Computed values

crystal  space group  case  method  remark  result
unsaturated bond on a Si atom bonded to three other Si atoms, close to the interface of HfO₂ on Si(001)  -  0.7 Å into the Si from interface 2, the lower (001) face of Si against HfO2, total charge 0, reaction: Si• + HCl → Si-Cl + H  DFT (r2SCAN)  one path at one site in one model; the released atom ends up bonded, not free; not checked against measurements  forward activation energy 0.04 eV
the reaction Si2H6* → SiH3SiH2* + H* on Si-terminated C54-TiSi2(111) precovered with 3.7 N(CH3)2 per nm²  -  1.36 nm² cell  RPBE//rev-vdW-DF2  an adsorbed state may be short-lived; it may split as it lands; the layer rearranges into a higher form than its reference, and a lower one may exist; the barrier may be far too high, as the top wasn't joined to the reactant; no saddle, as the path falls straight to the products; the reactant is unbound in this method, so this means little  Ea along the proposed path (from the adsorbed reactant) 1.81 eV
the gas-phase dissociative ionization e⁻ + AlHMe2 → AlMe2⁺ + H + 2 e⁻  -  -  r2SCAN-D4//ωB97X-D3(BJ)  not checked against measurements  thermodynamic threshold (T = 0 K) 9.71 eV
reaction Ni(iPr-dad)2* → Ni(CH3CH(CH3)NCHCHNC(CH3)CH3)(iPr-dad)* + H* on Al/Ni-terminated NiAl(110)  -  iPr-dad: 1,4-diisopropyl-1,4-diazabutadiene  rev-vdW-DF2  -  dTS(C-H), breaking bond 1.90 angstrom; magnitude of the TS imaginary frequency with the slab atoms held fixed 248 cm⁻¹; net adsorbate charge at the transition state from Bader analysis -0.28 e; ZPE difference between transition state and initial state -0.17 eV
ordered Ga₀.₁₂₅Al₀.₈₇₅N  Cm, #8  B at the Al position (B_Al), atomically ordered alloy, substitution at the 4b Wyckoff site, 4 neighbouring N atoms, average site–N distance 1.89 Å  DFT (r2SCAN)  -  dNN(B–N) at q = +1 1.61 angstrom; off-center displacement of B (charge state +1) 0.09 angstrom
amorphous gallium-zinc oxide (1:5 Ga:Zn)  -  Zn atom (bonded to 4 O; 2.39 Å from the defect) at interstitial H (charge -1; as a hydroxyl; nearest metals Zn at 2.4 Å, Zn at 2.4 Å, Zn at 2.6 Å, Zn at 2.6 Å and Zn at 2.7 Å)  HSE06 on r2SCAN geometries  such values missed their lab check; a learned potential made the glass; metals trap two of the electrons, and in HSE06 such forms are almost never as stable as charge +1; includes a lasting rearrangement of the glass  C_Q (e²qQ/h) of ⁶⁷Zn -15.0 MHz
amorphous indium-zinc oxide (1:2 In:Zn)  -  In atom (with a share of the trapped electrons; neighbours O at 2.09, 2.10, 2.17, 2.21 and 2.63 Å; nearest metal In at 2.96 Å; 2.31 Å from the defect) at an O vacancy holding one H (charge -1; as H on metal; the missing O was bonded to 4 In; nearest metals In at 1.9 Å, In at 2.2 Å, In at 2.3 Å, In at 2.7 Å and Zn at 2.9 Å)  HSE06 ΔSCF on r2SCAN geometries  not checked against measurements; a learned potential made the glass; it may ionize in a larger cell; metals trap two of the electrons, and in HSE06 such forms are almost never as stable as charge +1; without the cell's charged background, about 0.2 eV higher per unit of positive charge  ΔBE(In 3d) relative to the In mean in the defect-free film -0.50 eV
clean (2 × 1) Si(001) surface  -  band of the symmetric C-H stretch of CH3 bonded to Si (one mode per cell) at the reacting site after the step SiH3CH3(g) → SiH2CH3* + H* (at neighbouring atoms of two dimers in one row (bare Ge and bare Ge)), cell area 2.4 nm²  r2SCAN+rVV10  not checked against measurements; this method's intensities are noisy on Si and Ge, and weak ones by twofold or more; the product may have lower forms  out-of-plane IR intensity per cell 0.1 km/mol